| crystal | symmetry | functional | remark | ΔE_mix vs. I4/mmm Cu5Al4 and I4/mmm Ag5Al4 [meV per atom] |
|---|---|---|---|---|
| Cu2Ag3Al4 | Fmm2 | WC | doubtful: it includes the strain energy of another functional's geometry | 39.46 |